First-principles data

PBEsol on r2SCAN+rVV10 geometries run on rutile TiO2 with 1 Ti replaced by B and 1 O by F in a supercell of 16 formula units, lowest in energy of the arrangements tried, relaxed to σij = 0, P1 space group, indexed on the ideal rutile cell with a ≤ b (remark: not checked against measurements; the rutile cell can't hold a distortion that may lower it) finished: mean Born effective charge of Ti along a = 5.91 e, mean Born effective charge of Ti along b = 6.01 e, mean Born effective charge of Ti along c = 7.20 e, mean Born effective charge of B along a = 3.16 e, mean Born effective charge of B along b = 1.44 e, mean Born effective charge of B along c = 3.88 e
ωB97X-D3(BJ) run on vapor-phase conversion of SnCl4 and BBr3 into SnBrCl3 and BBr2Cl by exchange of ligands finished: reaction entropy at 298 K and 1 bar = 19.0 J/(mol K), zero-point contribution to the reaction enthalpy = 0.4 kJ/mol
r2SCAN run on non-crystalline In-Ga oxide of metal composition In:Ga = 1:1, O atom (bonded to 2 In and 1 Ga; 3.04 Å from the defect) at two interstitial H from a split H2 (charge 0; as one H on metal and a hydroxyl; the metals nearest to either H are In at 1.8 Å, Ga at 2.3 Å, In at 2.7 Å, In at 2.7 Å and In at 2.8 Å) (remark: such values missed their lab check; a learned potential made the glass) finished: quadrupole coupling C_Q of ¹⁷O = 5.22 MHz, field-gradient asymmetry η = 0.24
HSE06 run on monoclinic gallium oxide, In_Ga-Vac_O complex, global-minimum configuration found for each charge state (remark: not checked against measurements) finished: relaxation volume (charge 0) = 3.6 Å³, slope of the formation energy with tensile biaxial strain in the (001) plane (charge 0) = -10 meV/%, slope of the formation energy with tensile strain under uniaxial stress along [100] (charge 0) = -45 meV/%
rev-vdW-DF2 run on elementary step RuCl2(CO)* → RuCl2* + CO* on RuAl(110) with mixed Al/Ru termination (remark: this method missed its lab check; the saddle has no imaginary mode on a rigid slab; the saddle is mainly another motion than the bond's breaking) finished: activation barrier from the adsorbed reactant = 0.34 eV
HSE06 run on interstitial H near the interface of Si3N4 on the polar faces of Al0.25Ga0.75N, N-face (000-1) Al0.25Ga0.75N against Si3N4, interface 2, 2.0 Å into the Al0.25Ga0.75N, neighbours 1 N (charge +1) or 3 Al (charge -1) (remark: one site in one model; a metastable level; this method missed its lab check) finished: vertical level above valence band of Al0.25Ga0.75N (charge 0 to -1) = 3.05 eV, relaxation energy after the vertical transition (charge 0 to -1) = 1.21 eV, vertical level above valence band of Al0.25Ga0.75N (charge -1 to 0) = 1.02 eV, relaxation energy after the vertical transition (charge -1 to 0) = 0.82 eV, mass-weighted displacement ΔQ between the charge states (0/-1) = 1.6 amu^½ Å
PBEsol ΔSCF on r2SCAN+rVV10 geometries run on hydroxylated m-ZrO2(-111) at a bridging OH coverage of 4.5 nm⁻², C atom (bonded to H and 2 C; one of 2 alike) of intact adsorbed pyrrole, adsorbate coverage of 0.75 per nm² (remark: its lab check passed, but had no case like this) finished: core-level C 1s binding energy (from the vacuum level of the adsorbate-free surface, calibrated to one measured line) = 289.17 eV
harmonic transition-state theory on optB88-vdW//rev-vdW-DF2 run on Si3H8(a) → SiH3SiHSiH3(a) + H(a) on Si-terminated TaSi2(10-12) predosed to a coverage of 15.7 F atoms/nm², 1.53 nm² surface supercell (remark: the same calculation in rev-vdW-DF2 missed its lab check on clean surfaces' barriers; the surface itself rearranges; the layer rearranges into a lower form than its reference; an adsorbed state may be short-lived; it may split as it lands; the layer has a lower arrangement that the search missed; counts from the reactant's rearranged layer; the top may be too high, as its layer is in a higher form than the reactant's; the search may have missed a lower arrangement of the layer; may include a further rebuilding of the surface) finished: log10 of the forward rate constant in s⁻¹ (200 °C) = -2.2, log10 of the forward rate constant in s⁻¹ (300 °C) = 0.3, log10 of the forward rate constant in s⁻¹ (400 °C) = 2.0
ωB97M-V/SMD//B3LYP-D4 run on first transition structure for solution-phase (water) oxidation of the Si–Si linkage of SiH2(OH)–SiH3, a silicon cluster model, by H2SO5, 3 further explicit waters, etchant at 1 mol/L, its parts already together, multistep oxidation; at this point: Si-O forms and H transfer finished: Si-Si Wiberg bond order (bond to the leaving group) = 0.96, intrinsic atomic orbital charge on the central Si = 0.85 e, intrinsic atomic orbital charge on the leaving Si = 0.35 e, Si-O Wiberg bond order (forming bond) = 0.27
rev-vdW-DF2 run on clean (110) surface of molybdenum, band of the symmetric N-H stretch of NH2 bonded to two Mo (one mode per cell) at the reacting site before the step NH2* → NH* + H* (earlier: NH2 is adsorbed alone), 1.1 nm² supercell (remark: such values missed their lab check in r2SCAN+rVV10) finished: harmonic wavenumber = 3305 cm-1
PBEsol run on amorphous InGaZnO4 slab bearing 6.9 OH per square nanometer of surface, band of the Ga-O stretch of OH bonded to Ga (one mode per cell) at the reacting site after the step O-Si(SiCl3)Cl2* + H2O → O-Si(SiCl3)Cl(OH)* + HCl (earlier: Si2Cl6 binds at O-H and loses Cl as HCl; SiCl3 = trichlorosilyl), 1.2 nm² supercell (remark: not checked against measurements; one small patch, and a learned potential made the glass; another conformer than in r2SCAN+rVV10; the product may have lower forms; rough, from few k-points) finished: infrared intensity (per cell, summed over both in-plane directions) = 12 km/mol
HSE06 on r2SCAN geometries run on amorphous In-Ga-Zn oxide (In:Ga:Zn = 1:4:1), Ga atom (bonded to 5 O at 1.87 to 2.03 Å), defect-free, quenched sample 8 (remark: such values missed their lab check; a learned potential made the glass) finished: quadrupole coupling C_Q of ⁷¹Ga = -13.9 MHz
r2SCAN on HSE06 geometries run on alpha-Al2O3 (space group R-3c), Ru on Al's site, charge -2, spin 1/2, about C1 symmetry, nucleus: O with 4 Al at 1.84 to 2.02 Å, 4.77 Å from the atom with the most spin (remark: this charge is never the stable one; in a test radical the isotropic part was over 25% off the all-electron value) finished: isotropic ¹⁷O hyperfine coupling a = -7.89 MHz, axial ¹⁷O hyperfine coupling b (A∥ = a + 2b) = -0.78 MHz
r2SCAN run on ditantalum silicide (space group I4/mcm, No. 140), freestanding nanowire (growth direction [001], diameter 0.49 nm), wire stoichiometry Ta4Si2, 6 atoms in the 1D unit cell finished: share of the bulk's bonds lost in the ideal cut (bonds of up to 3.16 Å) = 42 %, share of undercoordinated atoms in the ideal cut = 100 %
PBE0-D3(BJ)//ωB97X-D3(BJ) run on gas-phase formation of Si(OH)4 and HCl from SiCl(OH)3 and H2O by protonolysis finished: reaction enthalpy at 298 K = -10.2 kJ/mol
r2SCAN run on MgO (space group Fm-3m), interstitial S, in the lowest form on its migration path (remark: a rival form or path lies close; not checked against measurements) finished: lowest principal value of the elastic dipole (positive if it expands the crystal) (charge +2, Fermi level at the valence band top) = 19.0 eV, middle principal value of the elastic dipole (positive if it expands the crystal) (charge +2, Fermi level at the valence band top) = 35.0 eV, highest principal value of the elastic dipole (positive if it expands the crystal) (charge +2, Fermi level at the valence band top) = 39.9 eV
LDA run on polar orthorhombic (Pca21) Hf0.5Zr0.5O2 with Be on 3.12% of the cation sites and compensating vacancies on 1.56% of the O sites, (001) film at +2% biaxial strain, one quasi-random Zr16Hf15BeO63 cell, uniform polarization reversal with the polar and spacer layers swapping roles (remark: not checked against measurements) finished: switching barrier = 30.9 meV per formula unit, energy of the reversed state relative to the start, with the dopants left in place = -2.8 meV per formula unit, spontaneous polarization (half the charge switched along c) = 44.8 μC/cm²
r2SCAN+rVV10 run on (0001)-oriented wurtzite-type Zn0.67Mg0.33O between Zr(0001) electrodes at zero bias, d = 8 cation planes, chain-ordered alloy, hcp Zr electrode strained to the film, single polar domain, plane numbering starting from the interface P points away from (remark: not checked against measurements; an interface reacted) finished: density of states at the Fermi level in cation plane 7 = 0.024 per eV per cation, density of states at the Fermi level in cation plane 8 = 0.057 per eV per cation
binary-encounter-Bethe (BEB) theory on G0W0 levels//ωB97X-D3(BJ) run on gaseous MoCl4(OiPr), name: tetrachloro(isopropoxo)molybdenum (remark: not checked against measurements) finished: total electron-impact ionization cross section at 10 eV = 0.0585 Å², total electron-impact ionization cross section at 12 eV = 0.826 Å², total electron-impact ionization cross section at 15 eV = 4.11 Å², total electron-impact ionization cross section at 20 eV = 10.9 Å², total electron-impact ionization cross section at 30 eV = 20.1 Å², total electron-impact ionization cross section at 50 eV = 27.4 Å²
PBEsol on r2SCAN geometries run on an extra Rh atom in amorphous MgAl2O4, Fermi level at mid-gap (remark: not checked against measurements; a learned potential made the glass) finished: most stable charge state = 0.00 e
RPBE//rev-vdW-DF2 run on reaction Ir(cod)(Cp)* + H* → Ir(cod)* + CpH* on Ir(100), cod: 1,5-cyclooctadiene (remark: this method puts whole depositions too far uphill) finished: reaction energy (each species adsorbed separately) = -2.68 eV
ωB97M-V//r2SCAN+rVV10 run on (-111) surface of HfF4, reaction Hf(acac)3* + F* → Hf vacancy + HfF(acac)3(g) at a top Hf atom (originally bonded to 6 F), surface unit cell of 1.78 nm² (remark: not checked against measurements; a state may be metastable) finished: desorption energy of the etch product = 3.53 eV
transition-state theory on RPBE with r2SCAN+rVV10's prefactor run on a single Mn adatom on Cu(110) (remark: the same calculation in r2SCAN+rVV10 missed its lab check on barriers; only a scale, as the barrier is under 3 kT) finished: rate per path of hopping in the easiest direction (400 °C) = 1.7e+11 s⁻¹
r2SCAN on HSE06 geometries run on zircon-type ZrSiO4, Al_Si center, charge +1, spin 1, about C2 symmetry, nucleus: Zr with 8 O at 2.06 to 2.30 Å, 2.22 Å from the atom with the most spin, mean of 2 alike (remark: a lower, rearranged state exists; the isotropic part lacks core polarization; in a test radical the isotropic part was over 25% off the all-electron value) finished: axial ⁹¹Zr hyperfine coupling b (A∥ = a + 2b) = 0.22 MHz